First-principles data

Within HSE06 on r2SCAN geometries, an O atom (bonded to 4 Zn; 2.82 Å from the defect) at an O vacancy holding two H (charge +2; as one H on metal and a hydroxyl; the missing O was bonded to 4 Zn; nearest metals Zn at 1.7 Å, Zn at 2.0 Å, Zn at 2.2 Å, Zn at 2.6 Å and In at 3.1 Å) in amorphous In-Zn oxide (In:Zn = 1:5) (remark: such values missed their lab check; a learned potential made the glass; includes a lasting rearrangement of the glass) is found to have a ¹⁷O C_Q of -2.62 MHz.
An O atom (bonded to 4 In at 2.07 to 2.38 Å) in amorphous In-Ga-O with In:Ga = 3:1 (melt-quench model no. 7, without defects) was studied in LAK on r2SCAN geometries (remark: such values missed their lab check; a learned potential made the glass), where its ¹⁷O C_Q equals -3.66 MHz.
Within HSE06 on r2SCAN geometries, an O atom (bonded to 1 In, 1 Ga and 1 Zn; 3.29 Å from the defect) at an O vacancy holding one H (charge -1; as H on metal; the missing O was bonded to 1 In and 2 Ga; nearest metals Ga at 1.8 Å, Ga at 2.0 Å, In at 2.5 Å, Zn at 3.3 Å and Ga at 3.4 Å) in amorphous In-Ga-Zn oxide (In:Ga:Zn = 1:4:1) (remark: such values missed their lab check; a learned potential made the glass; it may ionize in a larger cell; metals trap two of the electrons, and in HSE06 such forms are almost never as stable as charge +1; the sign means little, as η is near 1) is found to have a ¹⁷O C_Q of -5.31 MHz.
An O atom (bonded to 3 Ga; 2.96 Å from the defect) at an O vacancy holding two H (charge +2; as one H on metal and a hydroxyl; the missing O was bonded to 3 Ga; nearest metals Ga at 1.8 Å, Ga at 2.3 Å, Ga at 2.7 Å, Ga at 3.0 Å and Ga at 3.0 Å) in amorphous In-Ga oxide (In:Ga = 1:2) was studied in HSE06 on r2SCAN geometries (remark: such values missed their lab check; a learned potential made the glass), where its ¹⁷O C_Q equals 6.67 MHz.
Within LAK on r2SCAN geometries, an O atom (bonded to 2 In and 2 Ga; 3.64 Å from the defect) at an O vacancy (charge 0; the missing O was bonded to 1 In and 2 Ga; nearest metals In at 1.8 Å, Ga at 1.8 Å, Ga at 2.7 Å, Ga at 3.0 Å and In at 3.6 Å) in amorphous In-Ga oxide (In:Ga = 2:1) (remark: such values missed their lab check; a learned potential made the glass; the structure isn't a minimum in HSE06; it may ionize in a larger cell) is found to have a ¹⁷O C_Q of 1.47 MHz.
An O atom (bonded to 3 Ga; 3.69 Å from the defect) at an O vacancy (charge 0; the missing O was bonded to 3 Ga; nearest metals Ga at 1.5 Å, Ga at 1.6 Å, Ga at 2.1 Å, Ga at 3.2 Å and Ga at 3.4 Å) in Ga$_{2}$O$_{3}$ (amorphous) was studied in HSE06 on r2SCAN geometries (remark: such values missed their lab check; a learned potential made the glass), where its ¹⁷O C_Q equals 6.80 MHz.
Within DFT (r2SCAN), an O atom (bonded to 1 Ga and 3 Zn; 3.75 Å from the defect) at an O vacancy holding one H (charge -1; as H on metal; the missing O was bonded to 1 Ga and 3 Zn; nearest metals Ga at 1.7 Å, Zn at 1.9 Å, Zn at 2.1 Å, Zn at 2.3 Å and Ga at 3.5 Å) in amorphous Ga-Zn oxide (Ga:Zn = 1:2) (remark: such values missed their lab check; a learned potential made the glass; metals trap two of the electrons, and in HSE06 such forms are almost never as stable as charge +1) is found to have a ¹⁷O C_Q of -2.07 MHz and a η$_{Q}$ of 0.44.
Within LAK on r2SCAN geometries, an O atom (bonded to 1 In and 2 Ga; 2.02 Å from the defect) at interstitial H (charge +1; as a hydroxyl; nearest metals In at 2.5 Å, Ga at 2.7 Å, In at 2.7 Å, In at 2.8 Å and Ga at 2.9 Å) in amorphous In-Ga oxide (In:Ga = 1:1) (remark: such values missed their lab check; a learned potential made the glass) is found to have a ¹⁷O C_Q of 3.77 MHz.
Within LAK on r2SCAN geometries, an O atom (bonded to 1 Ga and 2 Zn at 1.85 to 1.96 Å) in amorphous 1:3:6 indium-gallium-zinc oxide (melt-quench model no. 5, without defects) (remark: such values missed their lab check; a learned potential made the glass) is found to have a ¹⁷O C_Q of 4.52 MHz.
An O atom (bonded to 3 In; 3.81 Å from the defect) at interstitial H (charge +1; as a hydroxyl; nearest metals Zn at 2.3 Å, In at 2.4 Å, In at 2.4 Å, In at 2.6 Å and In at 3.7 Å) in amorphous In-Zn oxide (In:Zn = 5:1) was studied in LAK on r2SCAN geometries (remark: such values missed their lab check; a learned potential made the glass), where its ¹⁷O C_Q equals 5.27 MHz.
Within r2SCAN with semicore states, an O atom (bonded to 1 In and 2 Ga at 1.84 to 2.08 Å) in amorphous 2:3:1 indium-gallium-zinc oxide (melt-quench model no. 5, without defects) (remark: such values missed their lab check; a learned potential made the glass) is found to have a ¹⁷O C_Q of 3.06 MHz.
An O atom (bonded to 3 Ga; 4.00 Å from the defect) at an O vacancy holding two H (charge 0; as two H on metals; the missing O was bonded to 2 Ga and 1 Zn; nearest metals Ga at 1.7 Å, Zn at 1.8 Å, Ga at 2.1 Å, Ga at 3.0 Å and Ga at 3.3 Å) in amorphous Ga-Zn-O with Ga:Zn = 2:1 was studied in HSE06 on r2SCAN geometries (remark: such values missed their lab check; a learned potential made the glass), where its ¹⁷O C_Q equals 5.25 MHz.
An O atom (bonded to 1 In, 1 Ga and 2 Zn at 1.89 to 2.31 Å) in amorphous 2:1:3 indium-gallium-zinc oxide (melt-quench model no. 7, without defects) was studied in LAK on r2SCAN geometries (remark: such values missed their lab check; a learned potential made the glass), where its ¹⁷O C_Q equals -2.01 MHz.
An O atom (bonded to 2 In and 1 Zn; 2.61 Å from the defect) at interstitial H (charge -1; as H on metal; nearest metals Zn at 1.7 Å, In at 2.0 Å, Zn at 2.5 Å, In at 3.1 Å and In at 3.3 Å) in amorphous In-Zn oxide (In:Zn = 2:1) was studied in HSE06 on r2SCAN geometries (remark: such values missed their lab check; a learned potential made the glass; usually not the lowest form at this charge; includes a lasting rearrangement of the glass; the sign means little, as η is near 1), where its ¹⁷O C_Q equals 3.25 MHz.
Within HSE06 on r2SCAN geometries, an O atom (bonded to 2 Ga and 1 Zn; 2.88 Å from the defect) at an O vacancy holding one H (charge +1; as H on metal; the missing O was bonded to 2 Ga and 1 Zn; nearest metals Ga at 1.8 Å, Zn at 2.2 Å, Ga at 2.9 Å, Zn at 3.1 Å and Zn at 3.2 Å) in amorphous 1:1:2 indium-gallium-zinc oxide (remark: such values missed their lab check; a learned potential made the glass; includes a lasting rearrangement of the glass) is found to have a ¹⁷O C_Q of 5.55 MHz.
Within LAK on r2SCAN geometries, an O atom (of a hydroxyl; neighbours Ga at 1.87 Å (which has 4 O), Ga at 2.19 Å (5 O); H at 0.972 Å; 0.97 Å from the defect) at interstitial H (charge +1; as a hydroxyl; nearest metals Ga at 2.3 Å, Ga at 2.8 Å, Ga at 2.9 Å, Zn at 2.9 Å and Ga at 3.1 Å) in amorphous Ga-Zn-O with Ga:Zn = 5:1 (remark: such values missed their lab check; a learned potential made the glass) is found to have a ¹⁷O C_Q of -6.79 MHz and a η$_{Q}$ of 0.71.
An O atom (bonded to 4 Zn; 3.88 Å from the defect) at interstitial H (charge -1; as a hydroxyl; nearest metals Zn at 2.4 Å, Ga at 2.4 Å, Zn at 2.5 Å, Zn at 2.7 Å and Zn at 2.7 Å) in amorphous Ga-Zn-O with Ga:Zn = 1:5 was studied in HSE06 on r2SCAN geometries (remark: such values missed their lab check; a learned potential made the glass; metals trap two of the electrons, and in HSE06 such forms are almost never as stable as charge +1; includes a lasting rearrangement of the glass), where its ¹⁷O C_Q equals 1.62 MHz.
An O atom (bonded to 2 In and 2 Zn at 1.92 to 2.21 Å) in amorphous In-Ga-Zn oxide (In:Ga:Zn = 1:1:4) (defect-free, quenched sample 6) was studied in LAK on r2SCAN geometries (remark: such values missed their lab check; a learned potential made the glass), where its ¹⁷O C_Q equals 1.93 MHz.
Within LAK on r2SCAN geometries, an O atom (bonded to 2 In and 1 Ga; to 3 In without the defect; 3.32 Å from the defect) at interstitial H (charge +1; as a hydroxyl; nearest metals Zn at 2.4 Å, Zn at 2.4 Å, In at 2.6 Å, Ga at 2.7 Å and In at 2.9 Å) in amorphous 5:1:6 indium-gallium-zinc oxide (remark: such values missed their lab check; a learned potential made the glass) is found to have a ¹⁷O C_Q of 4.37 MHz.
An O atom (bonded to 2 In and 1 Ga; 3.74 Å from the defect) at an O vacancy holding one H (charge -1; as H on metal; the missing O was bonded to 3 In; nearest metals In at 1.9 Å, In at 2.0 Å, In at 2.4 Å, In at 3.0 Å and Ga at 3.5 Å) in amorphous 3:2:1 indium-gallium-zinc oxide was studied in DFT (r2SCAN) (remark: such values missed their lab check; a learned potential made the glass; metals trap two of the electrons, and in HSE06 such forms are almost never as stable as charge +1; the sign means little, as η is near 1), where its ¹⁷O C_Q equals 5.42 MHz and its η$_{Q}$ equals 0.92.
An O atom (bonded to 3 Ga; 2.89 Å from the defect) at interstitial H (charge +1; as a hydroxyl; nearest metals Ga at 2.4 Å, Zn at 2.6 Å, Ga at 2.7 Å, Ga at 2.9 Å and Zn at 3.0 Å) in amorphous 1:3:2 indium-gallium-zinc oxide was studied in HSE06 on r2SCAN geometries (remark: such values missed their lab check; a learned potential made the glass), where its ¹⁷O C_Q equals 6.19 MHz.
An O atom (bonded to 2 In and 2 Zn; 3.93 Å from the defect) at an O vacancy holding one H (charge -1; as H on metal; the missing O was bonded to 3 In and 1 Zn; nearest metals In at 1.6 Å, In at 2.0 Å, Zn at 2.3 Å, In at 2.7 Å and In at 3.6 Å) in amorphous In-Zn-O with In:Zn = 1:3 was studied in LAK on r2SCAN geometries (remark: such values missed their lab check; a learned potential made the glass; it may ionize in a larger cell; metals trap two of the electrons, and in HSE06 such forms are almost never as stable as charge +1), where its ¹⁷O C_Q equals 2.74 MHz.
An O atom (bonded to 1 In, 1 Ga and 1 Zn; to 2 In, 1 Ga and 1 Zn without the defect; 2.38 Å from the defect) at an O vacancy holding one H (charge +1; as H on metal; the missing O was bonded to 2 In and 1 Zn; nearest metals In at 2.1 Å, Zn at 2.5 Å, Zn at 2.6 Å, In at 2.7 Å and Zn at 3.2 Å) in amorphous 2:1:2 indium-gallium-zinc oxide was studied in HSE06 on r2SCAN geometries (remark: such values missed their lab check; a learned potential made the glass), where its ¹⁷O C_Q equals 4.63 MHz.
An O atom (bonded to 3 Ga; 2.86 Å from the defect) at an O vacancy holding one H (charge +1; as H on metal; the missing O was bonded to 3 Ga; nearest metals Ga at 1.8 Å, Ga at 1.9 Å, Ga at 2.2 Å, Ga at 3.6 Å and Ga at 3.8 Å) in amorphous In-Ga oxide (In:Ga = 1:5) was studied in LAK on r2SCAN geometries (remark: such values missed their lab check; a learned potential made the glass), where its ¹⁷O C_Q equals 5.58 MHz.